First-principles data

alpha-Al2O3 in R-3c, interstitial Ir, charge +2, spin 1/2, about Ci symmetry, nucleus: Al with 6 O at 1.81 to 1.99 Å, 3.75 Å from the atom with the most spin, mean of 2 alike by HSE (remark: the isotropic part lacks core polarization) → isotropic ²⁷Al hyperfine coupling a 8.67 MHz, axial ²⁷Al hyperfine coupling b (A∥ = a + 2b) 1.30 MHz
wurtzite AlN, boron–carbon defect pair (B$_\text{Al}$–C$_\text{N}$), charge 0, spin 1/2, about C1 symmetry, nucleus: Al with 3 N at 1.87 to 1.90 Å and 1 C at 2.00 Å, 2.0 Å from the atom with the most spin by HSE (remark: the isotropic part lacks core polarization) → isotropic ²⁷Al hyperfine coupling a -21.2 MHz, axial ²⁷Al hyperfine coupling b (A∥ = a + 2b) 2.48 MHz